At the a dielectric-dependent hybrid + spin-orbit coupling level, the junction between PbGe0.25Zr0.75O3 and Y0.5La0.5LuO3, coherently strained to (001)-oriented SrZr0.25Sn0.75O3 (remark: this method failed a lab check: barrier for electrons) shows a conduction-band offset (Y0.5La0.5LuO3 minus PbGe0.25Zr0.75O3) of 3.21 eV.
According to HSE06 + spin-orbit coupling, the junction between Ga0.25In0.75P and Ga0.75In0.25As, coherently strained to (001)-oriented Ga0.25In0.75P has a conduction-band offset (Ga0.75In0.25As minus Ga0.25In0.75P) of -0.240 eV, a valence-band offset (Ga0.25In0.75P minus Ga0.75In0.25As) of -0.469 eV, a theoretical band gap Eg of Ga0.25In0.75P of 1.57 eV and a theoretical band gap Eg of Ga0.75In0.25As of 0.859 eV.
According to HSE06 + spin-orbit coupling, GaAs0.8125Sb0.1875/Al0.25Ga0.75As0.8125Sb0.1875 on GaAs(001) has a conduction-band offset (Al0.25Ga0.75As0.8125Sb0.1875 minus GaAs0.8125Sb0.1875) of 0.233 eV, a valence-band offset (GaAs0.8125Sb0.1875 minus Al0.25Ga0.75As0.8125Sb0.1875) of 0.146 eV, a theoretical band gap Eg of GaAs0.8125Sb0.1875 of 0.989 eV and a theoretical band gap Eg of Al0.25Ga0.75As0.8125Sb0.1875 of 1.37 eV.
According to HSE06 + spin-orbit coupling, Zn0.3125Cd0.6875Te/InSb on InSb(110) (remark: this method failed a lab check: barrier for electrons) has a conduction-band offset (InSb minus Zn0.3125Cd0.6875Te) of -0.469 eV.
According to HSE06 + spin-orbit coupling, In0.3125Al0.6875P/GaAs0.8125P0.1875 on In0.3125Al0.6875P(001) has a conduction-band offset (GaAs0.8125P0.1875 minus In0.3125Al0.6875P) of 0.158 eV, a valence-band offset (In0.3125Al0.6875P minus GaAs0.8125P0.1875) of -0.773 eV, a theoretical band gap Eg of In0.3125Al0.6875P of 2.19 eV and a theoretical band gap Eg of GaAs0.8125P0.1875 of 1.57 eV.
According to HSE06 + spin-orbit coupling, the junction between InP and Ga0.125In0.875P, coherently strained to (110)-oriented Ga0.125In0.875P has a conduction-band offset (Ga0.125In0.875P minus InP) of -0.0208 eV, a valence-band offset (InP minus Ga0.125In0.875P) of 0.0465 eV, a theoretical band gap Eg of InP of 1.42 eV and a theoretical band gap Eg of Ga0.125In0.875P of 1.44 eV.
According to HSE06 + spin-orbit coupling, In0.5625Al0.0625Ga0.375As/InP on InP(110) has a conduction-band offset (InP minus In0.5625Al0.0625Ga0.375As) of 0.257 eV, a valence-band offset (In0.5625Al0.0625Ga0.375As minus InP) of 0.429 eV, a theoretical band gap Eg of In0.5625Al0.0625Ga0.375As of 0.698 eV and a theoretical band gap Eg of InP of 1.38 eV.
At the HSE06 + spin-orbit coupling level, the junction between Ge0.625Si0.375 and Ge0.9375Si0.0625, coherently strained to (001)-oriented Ge0.9375Si0.0625 shows a conduction-band offset (Ge0.9375Si0.0625 minus Ge0.625Si0.375) of 0.211 eV, a valence-band offset (Ge0.625Si0.375 minus Ge0.9375Si0.0625) of -0.187 eV, a theoretical band gap Eg of Ge0.625Si0.375 of 0.759 eV and a theoretical band gap Eg of Ge0.9375Si0.0625 of 0.783 eV.
According to HSE06 + spin-orbit coupling, GaAs0.6875P0.3125/Al0.3125Ga0.6875As0.6875P0.3125 on GaAs(110) has a conduction-band offset (Al0.3125Ga0.6875As0.6875P0.3125 minus GaAs0.6875P0.3125) of 0.236 eV, a valence-band offset (GaAs0.6875P0.3125 minus Al0.3125Ga0.6875As0.6875P0.3125) of 0.179 eV, a theoretical band gap Eg of GaAs0.6875P0.3125 of 1.50 eV and a theoretical band gap Eg of Al0.3125Ga0.6875As0.6875P0.3125 of 1.92 eV.
According to HSE06 + spin-orbit coupling, the junction between Ga0.6875In0.3125As and Al0.125Ga0.875As0.875Sb0.125, coherently strained to (001)-oriented GaAs has a conduction-band offset (Al0.125Ga0.875As0.875Sb0.125 minus Ga0.6875In0.3125As) of 0.389 eV, a valence-band offset (Ga0.6875In0.3125As minus Al0.125Ga0.875As0.875Sb0.125) of -0.0154 eV, a theoretical band gap Eg of Ga0.6875In0.3125As of 0.878 eV and a theoretical band gap Eg of Al0.125Ga0.875As0.875Sb0.125 of 1.25 eV.
At the HSE06 + spin-orbit coupling level, the junction between Cd0.9375Zn0.0625Se and Hg0.1875Cd0.125Mg0.6875Se, coherently strained to (001)-oriented Zn0.25Cd0.75Se shows a conduction-band offset (Hg0.1875Cd0.125Mg0.6875Se minus Cd0.9375Zn0.0625Se) of 0.451 eV, a valence-band offset (Cd0.9375Zn0.0625Se minus Hg0.1875Cd0.125Mg0.6875Se) of 0.435 eV, a theoretical band gap Eg of Cd0.9375Zn0.0625Se of 1.39 eV and a theoretical band gap Eg of Hg0.1875Cd0.125Mg0.6875Se of 2.28 eV.
At the HSE06 + spin-orbit coupling level, the junction between Ga0.1875In0.8125As and In0.8125Ga0.1875As0.625P0.375, coherently strained to (001)-oriented GaAs0.125Sb0.875 shows a conduction-band offset (In0.8125Ga0.1875As0.625P0.375 minus Ga0.1875In0.8125As) of 0.175 eV, a valence-band offset (Ga0.1875In0.8125As minus In0.8125Ga0.1875As0.625P0.375) of 0.0741 eV, a theoretical band gap Eg of Ga0.1875In0.8125As of 0.321 eV and a theoretical band gap Eg of In0.8125Ga0.1875As0.625P0.375 of 0.570 eV.
According to HSE06 + spin-orbit coupling, the junction between In0.5Al0.375Ga0.125As and Ga0.625In0.375As, coherently strained to (001)-oriented InP has a conduction-band offset (Ga0.625In0.375As minus In0.5Al0.375Ga0.125As) of -0.347 eV, a valence-band offset (In0.5Al0.375Ga0.125As minus Ga0.625In0.375As) of -0.246 eV, a theoretical band gap Eg of In0.5Al0.375Ga0.125As of 1.19 eV and a theoretical band gap Eg of Ga0.625In0.375As of 0.602 eV.
According to HSE06 + spin-orbit coupling, the junction between Ga0.3125In0.6875As and In0.5625Al0.4375As0.25P0.75, coherently strained to (001)-oriented InP has a conduction-band offset (In0.5625Al0.4375As0.25P0.75 minus Ga0.3125In0.6875As) of 0.863 eV, a valence-band offset (Ga0.3125In0.6875As minus In0.5625Al0.4375As0.25P0.75) of 0.500 eV, a theoretical band gap Eg of Ga0.3125In0.6875As of 0.477 eV and a theoretical band gap Eg of In0.5625Al0.4375As0.25P0.75 of 1.84 eV.
At the a dielectric-dependent hybrid + spin-orbit coupling level, the junction between β-In0.25Al0.75GaO3 and β-Al1.25In0.25Ga0.5O3, coherently strained to (−201)-oriented β-Ga2O3 shows a conduction-band offset (β-Al1.25In0.25Ga0.5O3 minus β-In0.25Al0.75GaO3) of 0.255 eV, a theoretical band gap Eg of β-In0.25Al0.75GaO3 of 5.53 eV and a theoretical band gap Eg of β-Al1.25In0.25Ga0.5O3 of 5.96 eV.
According to HSE06 + spin-orbit coupling, the junction between CdS and Mg0.5625Cd0.4375Se, coherently strained to (001)-oriented InP has a conduction-band offset (Mg0.5625Cd0.4375Se minus CdS) of 0.558 eV, a valence-band offset (CdS minus Mg0.5625Cd0.4375Se) of -0.199 eV, a theoretical band gap Eg of CdS of 2.09 eV and a theoretical band gap Eg of Mg0.5625Cd0.4375Se of 2.45 eV.
According to HSE06 + spin-orbit coupling, the junction between Al0.9375Ga0.0625As0.5P0.5 and Al0.4375Ga0.5625As0.125P0.875, coherently strained to (001)-oriented GaP has a conduction-band offset (Al0.4375Ga0.5625As0.125P0.875 minus Al0.9375Ga0.0625As0.5P0.5) of 0.254 eV, a valence-band offset (Al0.9375Ga0.0625As0.5P0.5 minus Al0.4375Ga0.5625As0.125P0.875) of -0.0112 eV, a theoretical band gap Eg of Al0.9375Ga0.0625As0.5P0.5 of 1.85 eV and a theoretical band gap Eg of Al0.4375Ga0.5625As0.125P0.875 of 2.09 eV.
According to HSE06 + spin-orbit coupling, the junction between GaSb and In0.75Ga0.25As0.8125Sb0.1875, coherently strained to (001)-oriented GaSb has a conduction-band offset (In0.75Ga0.25As0.8125Sb0.1875 minus GaSb) of -0.807 eV, a valence-band offset (GaSb minus In0.75Ga0.25As0.8125Sb0.1875) of 0.346 eV, a theoretical band gap Eg of GaSb of 0.589 eV and a theoretical band gap Eg of In0.75Ga0.25As0.8125Sb0.1875 of 0.128 eV.
At the HSE06 + spin-orbit coupling level, the junction between Ge0.5Si0.5 and Ge, coherently strained to (110)-oriented Ge0.5Si0.5 shows a conduction-band offset (Ge minus Ge0.5Si0.5) of 0.0922 eV, a valence-band offset (Ge0.5Si0.5 minus Ge) of -0.536 eV, a theoretical band gap Eg of Ge0.5Si0.5 of 0.991 eV and a theoretical band gap Eg of Ge of 0.548 eV.
At the HSE06 + spin-orbit coupling level, Si0.875Ge0.125/Si0.28125Ge0.71875 on Si(001) shows a conduction-band offset (Si0.28125Ge0.71875 minus Si0.875Ge0.125) of 0.229 eV, a valence-band offset (Si0.875Ge0.125 minus Si0.28125Ge0.71875) of -0.620 eV, a theoretical band gap Eg of Si0.875Ge0.125 of 1.02 eV and a theoretical band gap Eg of Si0.28125Ge0.71875 of 0.630 eV.
At the HSE06 + spin-orbit coupling level, the junction between Si0.6875Ge0.1875Sn0.125 and Si0.1875Ge0.6875Sn0.125, coherently strained to (001)-oriented Ge shows a conduction-band offset (Si0.1875Ge0.6875Sn0.125 minus Si0.6875Ge0.1875Sn0.125) of 0.352 eV, a valence-band offset (Si0.6875Ge0.1875Sn0.125 minus Si0.1875Ge0.6875Sn0.125) of -0.402 eV, a theoretical band gap Eg of Si0.6875Ge0.1875Sn0.125 of 0.715 eV and a theoretical band gap Eg of Si0.1875Ge0.6875Sn0.125 of 0.664 eV.
According to HSE06 + spin-orbit coupling, Si0.5Ge0.5/Si0.6875Ge0.3125 on Ge(110) has a conduction-band offset (Si0.6875Ge0.3125 minus Si0.5Ge0.5) of -0.129 eV, a valence-band offset (Si0.5Ge0.5 minus Si0.6875Ge0.3125) of 0.0893 eV, a theoretical band gap Eg of Si0.5Ge0.5 of 0.893 eV and a theoretical band gap Eg of Si0.6875Ge0.3125 of 0.853 eV.
According to HSE06 + spin-orbit coupling, the junction between Zn0.9375Cd0.0625O and ZnO, coherently strained to (0001)-oriented GaN has a conduction-band offset (ZnO minus Zn0.9375Cd0.0625O) of 0.172 eV, a theoretical band gap Eg of Zn0.9375Cd0.0625O of 2.26 eV and a theoretical band gap Eg of ZnO of 2.46 eV.
At the a dielectric-dependent hybrid + spin-orbit coupling level, the junction between PbHfO3 and BaSnO3, coherently strained to (001)-oriented Sr0.5Ca0.5ZrO3 (remark: this method failed a lab check: barrier for electrons) shows a conduction-band offset (BaSnO3 minus PbHfO3) of -1.40 eV.